{"formula": "AgGa2Pt2Sc", "sg": "P-3m1, trigonal", "xc": "GGA-PBEsol", "density of electronic states g(E) within roughly 0.2 eV on either side of the Fermi level [states/eV per atom]": 0.368}
{"formula": "CuGaMgTe3", "sg": "Cm, monoclinic", "xc": "GGA-PBEsol", "Debye temperature ΘD from the average sound velocity [K]": 205.5}
{"formula": "CuPd7", "sg": "I4/mmm, tetragonal", "xc": "r²SCAN", "elastic stiffness coefficient c33 [GPa]": 222.7, "elastic stiffness coefficient c44 [GPa]": 72.53, "Poisson's ratio from the Hill-averaged bulk and shear moduli": 0.373, "longitudinal wave velocity of the polycrystalline aggregate [km s⁻¹]": 4.653, "transverse elastic wave velocity in the polycrystal [km s⁻¹]": 2.096, "Debye temperature ΘD from the average sound velocity [K]": 288.5}
{"formula": "I-Cu2WS4", "sg": "I-42m", "xc": "rev-vdW-DF2", "volume per atom [A^3/atom]": 21}
{"formula": "B6Hf2Mg", "sg": "P6/mmm, hexagonal", "xc": "SCAN", "remark": "doubtful: it includes the strain energy of another functional's geometry", "enthalpy of formation [eV per atom]": -0.7}
{"formula": "Al6CoCu2Ir", "sg": "P3m1, trigonal", "xc": "GGA-PBEsol", "density of electronic states g(E) within roughly 0.2 eV on either side of the Fermi level [states/eV per atom]": 0.245}
{"formula": "CdSnBr6", "sg": "P-3", "xc": "PBEsol+D3", "remark": "doubtful: it includes the strain energy of another functional's geometry", "E − E(R-3 ordering) [meV per atom]": -6.155}
{"formula": "BiInS3Sb2Te3", "sg": "Cm, monoclinic", "case": "Cm-ordered, unlike-pair fraction 100%", "xc": "rev-vdW-DF2", "remark": "doubtful", "589 nm refractive index": 4.693}
{"formula": "V3Si5C8", "sg": "P3m1", "xc": "MACE-MPA-0 (machine-learned potential)", "enthalpy of formation [eV per atom]": -0.1}
{"formula": "Pb4Zn2Se5Te", "sg": "P-3m1", "xc": "HSE", "lowest zone-centre optic mode frequency (negative when imaginary) [cm⁻¹]": -58.68}
{"formula": "I4InO12Rb", "sg": "C2, monoclinic", "xc": "M06-HF", "calculated direct band gap [eV]": 11.13}
{"formula": "CoZn8", "sg": "P-62m", "xc": "PET-OMat-S (machine-learned potential)", "enthalpy of formation [eV per atom]": 0.0}